DFT (LDA) gives CsHgInCl6 [P312] (remark: without LO-TO splitting) a highest-frequency Γ mode without LO–TO splitting of 271 cm-1.
DFT (r2SCAN) gives tetragonal MgIrGa [I4mm] (+2% (001) biaxial strain, out-of-plane dimension fixed) (remark: without LO-TO splitting) a highest-frequency Γ mode without LO–TO splitting of 308 cm-1.
PET-MAD-S 1.6 (machine-learned potential) gives tetragonal HfTa2V3C6 [P4mm] (remark: without LO-TO splitting) a highest-frequency Γ mode without LO–TO splitting of 710 cm-1.
DFT (PBEsol) gives Cs2HgClBr3 [Immm] (+1% biaxial strain in the (100) plane) (remark: without LO-TO splitting) a highest-frequency Γ mode without LO–TO splitting of 193 cm-1.